First-principles data

RuCu3Al8 (space group C222), +1% biaxial strain in the (010) plane by DFT-PBE → calculated Eg 0.00 eV
ordered Sc0.25Al0.75N (space group P3m1, No. 156) by hybrid DFT (HSE06) → calculated Eg 4.35 eV
rock-salt PbSe (space group Fm-3m, No. 225) by DFT (r2SCAN) → calculated Eg 0.67 eV [measured: band gap = 0.27 eV (approximate)]
ordered Ge0.5Si0.5O2 (space group I-4, No. 82), (001)-plane biaxial strain: -3% by optB88-vdW → calculated Eg 4.49 eV
SnGeSi2O8 (space group P3m1) by revTPSS → calculated Eg 3.36 eV
MoN (space group P63/mmc, No. 194), (0001)-plane biaxial strain: -1.6% by DFT-PBEsol → calculated Eg 0.00 eV [measured: unstrained MoN (hexagonal, ordered, P63mc): band gap = 0 eV (a metal, no gap)]
FeCo3PdNi3 (space group P-4m2, No. 115), uniaxial [001] strain of +2.4% by r2SCAN+rVV10 → calculated Eg 0.00 eV
ordered Ta0.75Nb0.25P (space group Pmmm, No. 47) by DFT (LDA) → calculated Eg 0.00 eV
β-NaS, uniaxial ε_[0001] = +1%, ε⊥ = 0 by GW (G₀W₀@PBE) → calculated Eg 2.83 eV
TaMoCo6 (space group P4/mmm, No. 123), P = 7.5 GPa by DFT-PBEsol → calculated Eg 0.00 eV
MoO2Se (space group P4/mmm, No. 123), P = 10 GPa by revPBE → calculated Eg 0.00 eV
GaAlAsBi (space group I212121, No. 24), (001) plane strained biaxially by +2%, remaining dimensions unchanged by DFT (LDA) → calculated Eg 0.00 eV
MoSSe, 2D sheet, biaxial in-plane strain ε = +1% by DFT-PBE → calculated Eg 1.53 eV
ScAlO3 (space group R3), -1% biaxial strain in the (0001) plane by DFT (LDA) → calculated Eg 4.36 eV
CuZnSe2 (space group R3m, No. 160) by DFT (LDA) → calculated Eg 0.00 eV
ZnSnO2 (space group P4mm) by r2SCAN+rVV10 → calculated Eg 1.75 eV